CsRbGe2I6 (No. 6); DFT-PBEsol; V/N 42 Å³/atom